Calculated properties

When RaSc2F8 (C2) is calculated with r2SCAN shifted to the HSE06 gap, the lowest photon energy with direct absorption coefficient α_dir ≥ 1 μm⁻¹ is 9.00 eV, the computed absorption onset relative to the band gap is 0.10 eV, the lowest photon energy with direct absorption coefficient α_dir ≥ 10 μm⁻¹ is 9.28 eV, the direct absorption coefficient at 589 nm is 0.00 per μm and the ideal solar cell efficiency η (thickness L = 0.5 μm, direct absorption) is 0.0 %. We ran r2SCAN+rVV10 shifted to the HSE06 gap on C6H15ClN4O2 (P1, triclinic) and found that its lowest photon energy with direct absorption coefficient α_dir ≥ 1 μm⁻¹ is 6.61 eV, its computed absorption onset relative to the band gap is 0.07 eV, its lowest photon energy with direct absorption coefficient α_dir ≥ 10 μm⁻¹ is 7.01 eV, its direct absorption coefficient at 589 nm is 0.00 per μm and its ideal solar cell efficiency η (thickness L = 0.5 μm, direct absorption) is 0.0 %. When lead zirconate (PbZrO3) (Pba2, orthorhombic) is calculated with r2SCAN shifted to the HSE06 gap, the lowest photon energy with direct absorption coefficient α_dir ≥ 1 μm⁻¹ is 4.12 eV, the computed absorption onset relative to the band gap is 0.02 eV, the lowest photon energy with direct absorption coefficient α_dir ≥ 10 μm⁻¹ is 4.77 eV, the direct absorption coefficient at 589 nm is 0.00 per μm and the ideal solar cell efficiency η (thickness L = 0.5 μm, direct absorption) is 0.0 %. When Li4GaTaO6 (lithium gallium tantalum oxide) (C2, monoclinic) is calculated with r2SCAN shifted to the HSE06 gap, the lowest photon energy with direct absorption coefficient α_dir ≥ 1 μm⁻¹ is 5.93 eV, the computed absorption onset relative to the band gap is 0.12 eV, the lowest photon energy with direct absorption coefficient α_dir ≥ 10 μm⁻¹ is 6.08 eV, the direct absorption coefficient at 589 nm is 0.00 per μm and the ideal solar cell efficiency η (thickness L = 0.5 μm, direct absorption) is 0.0 %. When C12H9NO3S2 (P-1, triclinic) is calculated with r2SCAN+rVV10 shifted to the HSE06 gap, the lowest photon energy with direct absorption coefficient α_dir ≥ 1 μm⁻¹ is 2.83 eV, the computed absorption onset relative to the band gap is 0.07 eV, the lowest photon energy with direct absorption coefficient α_dir ≥ 10 μm⁻¹ is 3.06 eV, the direct absorption coefficient at 589 nm is 0.00 per μm and the ideal solar cell efficiency η (thickness L = 0.5 μm, direct absorption) is 6.4 %. We ran r2SCAN shifted to the HSE06 gap on BaLaScO4 (barium lanthanum scandium oxide) (I4mm, tetragonal) and found that its lowest photon energy with direct absorption coefficient α_dir ≥ 1 μm⁻¹ is 4.96 eV, its computed absorption onset relative to the band gap is 0.54 eV, its lowest photon energy with direct absorption coefficient α_dir ≥ 10 μm⁻¹ is 5.85 eV, its direct absorption coefficient at 589 nm is 0.00 per μm and its ideal solar cell efficiency η (thickness L = 0.5 μm, direct absorption) is 0.0 %. We ran r2SCAN shifted to the HSE06 gap on Na4(AsO4)(OH) (Pnma) and found that its lowest photon energy with direct absorption coefficient α_dir ≥ 1 μm⁻¹ is 5.58 eV, its computed absorption onset relative to the band gap is 0.09 eV, its lowest photon energy with direct absorption coefficient α_dir ≥ 10 μm⁻¹ is 6.54 eV, its direct absorption coefficient at 589 nm is 0.00 per μm and its ideal solar cell efficiency η (thickness L = 0.5 μm, direct absorption) is 0.0 %. We ran r2SCAN shifted to the HSE06 gap on hydroboracite (CaMgB6O8(OH)6·3H2O) and found that its lowest photon energy with direct absorption coefficient α_dir ≥ 1 μm⁻¹ is 7.93 eV, its computed absorption onset relative to the band gap is 0.58 eV, its lowest photon energy with direct absorption coefficient α_dir ≥ 10 μm⁻¹ is 8.87 eV, its direct absorption coefficient at 589 nm is 0.00 per μm and its ideal solar cell efficiency η (thickness L = 0.5 μm, direct absorption) is 0.0 %. We ran r2SCAN shifted to the HSE06 gap on PbFCl-type praseodymium oxychloride (P4/nmm, tetragonal) (remark: 4f levels left out) and found that its lowest photon energy with direct absorption coefficient α_dir ≥ 1 μm⁻¹ is 6.64 eV, its computed absorption onset relative to the band gap is 0.65 eV, its lowest photon energy with direct absorption coefficient α_dir ≥ 10 μm⁻¹ is 6.86 eV, its direct absorption coefficient at 589 nm is 0.00 per μm and its ideal solar cell efficiency η (thickness L = 0.5 μm, direct absorption) is 0.0 %. We ran r2SCAN+rVV10 shifted to the HSE06 gap on K2MgSn2S6 (potassium magnesium tin sulfide) (C2/m, monoclinic) and found that its lowest photon energy with direct absorption coefficient α_dir ≥ 1 μm⁻¹ is 3.21 eV, its computed absorption onset relative to the band gap is 0.49 eV, its lowest photon energy with direct absorption coefficient α_dir ≥ 10 μm⁻¹ is 3.56 eV, its direct absorption coefficient at 589 nm is 0.00 per μm and its ideal solar cell efficiency η (thickness L = 0.5 μm, direct absorption) is 2.6 %. We ran r2SCAN+rVV10 shifted to the HSE06 gap on C3H6BrLiN2 (P21/c, monoclinic) and found that its lowest photon energy with direct absorption coefficient α_dir ≥ 1 μm⁻¹ is 5.97 eV, its computed absorption onset relative to the band gap is 0.14 eV, its lowest photon energy with direct absorption coefficient α_dir ≥ 10 μm⁻¹ is 6.53 eV, its direct absorption coefficient at 589 nm is 0.00 per μm and its ideal solar cell efficiency η (thickness L = 0.5 μm, direct absorption) is 0.0 %. When TlLu2F7 (thallium lutetium fluoride) (Cmmm, orthorhombic) is calculated with r2SCAN shifted to the HSE06 gap, the lowest photon energy with direct absorption coefficient α_dir ≥ 1 μm⁻¹ is 6.83 eV, the computed absorption onset relative to the band gap is 0.31 eV, the lowest photon energy with direct absorption coefficient α_dir ≥ 10 μm⁻¹ is 7.12 eV, the direct absorption coefficient at 589 nm is 0.00 per μm and the ideal solar cell efficiency η (thickness L = 0.5 μm, direct absorption) is 0.0 %.